Within PET-OMAD-S (machine-learned potential), NaNCO in Cmcm is found to have a V/N of 14.5 Å3/atom.

Within r²SCAN, rhombohedral CdAlPSe in R3m is found to have a ρ_calc of 4.320 g/cm^3, a nearest-neighbor distance averaged over all atoms of 2.442 Å, a lattice parameter a of 4.021 Å, a cell parameter along the c axis of 20.54 Å and an average of the 4 shortest interatomic distances from the Cd site of 2.602 Å.